NaYS2 (I41/amd) was studied in HSE06 hybrid DFT (remark: doubtful: it includes the strain energy of another functional's geometry), where its formation enthalpy equals -2.02 eV/atom.